unmodified HfO$_{2}$($\bar{1}$11) in the monoclinic phase, ordered monolayer of the carboxylic acid C8H8O2 (R-COOH → RCOO* + H*, R = benzyl, H* on a surface anion), 4.58 × 10¹⁴ molecules/cm², 2 per cell
functional: rev-vdW-DF2
remark: not checked against measurements
ΔE$_{rxn}$ per molecule (vs uncoated surface + gas, negative if favourable): -2.31 eV
ΔE$_{rxn}$ per unit area (vs uncoated surface + gas, negative if exothermic): -10.6 eV/nm²

bare β-Ga2O3(010), ordered monolayer of the sulfonic acid C8H18O3S (R-SO3H → RSO3* + H*, R = octyl, H* on a surface anion), 4.37 molecules per nm², 3 per cell
functional: rev-vdW-DF2
remark: not checked against measurements; the uncoated surface has a lower, rebuilt form
ΔE$_{rxn}$ per molecule (vs uncoated surface + gas, negative if favourable): -3.26 eV
ΔE$_{rxn}$ per unit area (vs uncoated surface + gas, negative if exothermic): -14.2 eV/nm²